Computed values

Q: What does r²SCAN+rVV10 give for Cd3Te2S (space group P3m1)?
A: The formation energy is -0.56 eV per atom.